Simulation summary

compound & space group & case & theory & remark & result \\
\hline
NaZnSeH & R-3m & under biaxial strain of -0.75% in the (11-20) plane & r²SCAN+SOC & - & computed band gap E_g 2.72 eV \\
ordered Sr0.5Ca0.5HfN2 & P4mm & - & LC-ωPBE & - & computed band gap E_g 7.74 eV \\
NaCdP & P63/mmc & - & DFT (PBEsol) & - & volume per atom 22.2 Å³ per atom \\
NbPdGa & I4mm & - & DFT (PBEsol) & without LO-TO splitting & top zone-centre optical mode 245 1/cm \\